DFT results

At the r²SCAN level, indium aluminum gallium oxide (In2AlGaO6) (space group R3) shows a m_e* of 0.26 m_0.
At the GGA-PBEsol level, ordered Cd0.5Zn0.5Se(11-20) surface (space group R3m) (thickness t = 8.3 Å) shows an E_vac − E_CBM of 4.14 eV.
At the EAM (force field) level, Fe3CoPtNi (space group P3m1) (remark: without LO-TO splitting) shows a maximum zone-center phonon frequency (no LO-TO splitting) of 296 cm-1.
According to r²SCAN, titanium niobium aluminum carbide (Ti3NbAl2C2) (space group P3m1) has a density of electronic states g(E) within roughly 0.2 eV on either side of the Fermi level of 0.333 states/eV per atom.
At the GGA-PBEsol level, a neutral N_Cl center in H12CrN4Cl2I (space group C2/m) (40-atom host supercell) shows a total spin magnetic moment of the cell of 4 Bohr magnetons.
At the GGA-PBE level, titanium vanadium oxide (TiV3O8) (space group P2/m) shows a formation energy from the elements of -2.50 eV/atom.
According to optB88-vdW, the (010) surface of Nb2Mo3 (space group C2/m) (13.5 Å film) has a density of electronic states g(E) within roughly 0.2 eV on either side of the Fermi level of 0.775 states/eV per atom.
In experiments on VC (Fm-3m), the work function is 3.85 eV (298 K). At the GGA-PBEsol level, cubic VC(001) surface (thickness t = 18.5 Å) shows a work function of 4.34 eV.
According to PBEsol+D3(BJ), a nanosheet of Bi2Sb2S3Te3 (space group Cm) (layer count 2) has a computed bandgap of 0.46 eV.
According to PET-OMat-S+D3(BJ) (machine-learned potential), ordered ZnSe0.5S0.5(100) surface (space group Pmn21) (thickness t = 7.8 Å) has a γ_surf of 0.53 J/m^2.
According to GGA-PBE, an In_Ge center (next to 2 Ge and 2 Si) in Ge5Si (space group Cm) (+1% biaxial strain in the (001) plane, 1/25 doping) (remark: doubtful: it includes the strain energy of another functional's geometry) has a ΔE_sub of 0.71 eV.
According to SevenNet-l3i5 (machine-learned potential), a neutral V_O center in rutile-type SiO2 (24-atom supercell, Si-rich conditions) has an E_f of 2.40 eV.